First-principles data

With HSE06 on r2SCAN geometries, we obtain for an O atom (bonded to 2 In, 1 Ga and 1 Zn; 3.52 Å from the defect) at an O vacancy holding two H (charge +2; as one H on metal and a hydroxyl; the missing O was bonded to 2 Ga and 1 Zn; nearest metals Ga at 2.0 Å, Zn at 2.1 Å, Ga at 2.5 Å, Ga at 3.1 Å and In at 3.4 Å) in amorphous form of InGaZnO4 (remark: such values missed their lab check; a learned potential made the glass) a ¹⁷O quadrupolar coupling constant C_Q of 2.72 MHz.